First-principles data

r²SCAN+rVV10 gives an I atom (bonded to 2 Ru and Al of the surface) of reacted TiI4 (split into I3Ti (on Al and Ru) and I (on Al and Ru)) on bare (110) face of RuAl (at a coverage of 1.00/nm²) (remark: other products may be lower) a bond length between adsorbate I and surface Ru of 2.80 Å, a bond length between adsorbate I and surface Al of 2.82 Å and a vertical position with respect to the top non-H surface atom prior to adsorption of 2.3 Å.